Calculations on the (010) surface of BaNCSCl (P21/m) (4.6 Å film) with optB86b-vdW (remark: doubtful: it includes the strain energy of another functional's geometry) yield a γ_surf of 0.35 J m-2.

With revPBE, we obtain for the (100) surface plane of HfSi2Ti (Pmn21) (film thickness 3.7 Å) (remark: doubtful: it includes the strain energy of another functional's geometry) a γ_surf of 1.86 J m-2.

Calculations on the (11-20) surface plane of Cd2STe2Zn (P3m1) (film thickness 6.5 Å) with GGA-PBE yield a CBM depth below vacuum of 3.60 eV.

With vdW-DF-C09, we obtain for CrOCl (Pmmn) a calculated E_gap of 0.50 eV. In experiments on it, the band gap is 2.8 eV (bulk).